magnesium oxide, F-on-O substitution neighboring a F-on-O substitution, charge +1, spin 1/2, about D2h symmetry, nucleus: Mg with 4 O at 2.02 to 2.09 Å, with the most spin, mean of 2 alike; PBEsol on HSE06 geometries (remark: this charge is never the stable one; the isotropic part lacks core polarization); isotropic ²⁵Mg hyperfine coupling a -61.6 MHz; axial ²⁵Mg hyperfine coupling b (A∥ = a + 2b) -1.48 MHz
α-Al2O3 [R-3c], Mg on Al's site next to interstitial Cu, charge +1, spin 1/2, about C1 symmetry, nucleus: Mg with 6 O at 1.91 to 2.08 Å and 1 Cu at 2.20 Å, part of the defect, 2.2 Å from the atom with the most spin; r2SCAN on HSE06 geometries (remark: the isotropic part lacks core polarization); isotropic ²⁵Mg hyperfine coupling a 1.22 MHz; axial ²⁵Mg hyperfine coupling b (A∥ = a + 2b) -0.20 MHz
4H-silicon carbide, O-on-C substitution neighboring a Mg-on-Si substitution, 4H polytype, charge +1, spin 1/2, on the hexagonal site of C and the quasi-cubic site of Si, about C1 symmetry, nucleus: Mg with 3 C at 2.05 to 2.16 Å and 1 O at 2.09 Å, part of the defect, 2.16 Å from the atom with the most spin; PBEsol on HSE06 geometries (remark: the isotropic part lacks core polarization); isotropic ²⁵Mg hyperfine coupling a 3.18 MHz; axial ²⁵Mg hyperfine coupling b (A∥ = a + 2b) -2.65 MHz
wurtzite ZnO [P63mc], Cu on Zn's site next to Mg on Zn's site, charge +1, spin 1, about C1 symmetry, nucleus: Mg with 4 O at 1.95 to 1.97 Å, part of the defect, 3.29 Å from the atom with the most spin; PBEsol on HSE06 geometries (remark: the isotropic part lacks core polarization); isotropic ²⁵Mg hyperfine coupling a 0.35 MHz; axial ²⁵Mg hyperfine coupling b (A∥ = a + 2b) -0.09 MHz